First-principles data

Np [Pnma], (001) surface, 5.9 Å film / PBEsol / work function Φ: 2.9 eV
Mg3 Se4 Sn1 (100) surface [No. 121], 12.3 Å thick film / HSE06 / computed band gap: 0.9 eV
Ga2 La3 Rh4 [No. 12] / HSE06 / DOS near EF (about ±0.2 eV): 0.481 states/eV per atom
Ag1 Ba2 Zn3 [No. 69] / PBEsol / DOS near EF (about ±0.4 eV): 0.682 states/eV per atom
Cd1 Ga4 In3 Zn4 [No. 107] / LDA (remark: doubtful: it includes the strain energy of another functional's geometry) / heat of formation: 0.1 eV/atom
Ba4PdCuZn2 [P-6m2], (11-20) surface, 11.2 Å film / r2SCAN / work function Φ: 2.5 eV
Cu2 Hg1 S4 Sn1 (110) surface [No. 31], 10.1 Å thick film / N12 / CBM depth below vacuum: 4.2 eV
Ge4 Ni4 Ti1 Zr3 [No. 215] / r2SCAN / hole effective mass mh* harmonically averaged over directions: 0.598 mₑ / GH: 88.80 GPa / Young's modulus E in the Hill approximation: 222.7 GPa / mixing energy relative to TiNiGe and ZrNiGe in the F-43m structure: 14.35 meV/atom / ν (Hill average): 0.254 / polycrystalline longitudinal elastic wave velocity vl: 6.118 km s⁻¹
Cu2 Ni1 O3 (100) surface [No. 59], 5.9 Å thick film / PBEsol (remark: not the ground state; doubtful) / work function Φ: 4.8 eV
Ge8 Mn1 Y4 [No. 25], V_Y^{0} (site 3 of 4), 26-atom supercell, referenced to the pure elements / PBEsol / E_f: 4.3 eV
Mg2Au9Ag [P4/mmm] / r2SCAN / DOS near EF (about ±0.4 eV): 0.281 states/eV per atom
SrRhZnIn [R3m] / PBEsol (remark: doubtful: the average over energy may be far from the value at the Fermi level itself, and can even change the other way) / DOS near EF (about ±0.4 eV): 0.559 states/eV per atom